Simulation summary

OsAl (Pm-3m), Fe dissolved, rich limits set by the pure elements or spontaneous vacancies, ignoring other compounds | RPBE on r2SCAN geometries (remark: the same calculation in r2SCAN missed its lab check; this route is in doubt) | equilibrium E_a for Os-vacancy-assisted diffusion from the ground-state site, Os-rich: 3.95 eV | equilibrium activation energy Q for diffusion via Os vacancies in the Al-rich limit, measured from its lowest-energy site: 3.11 eV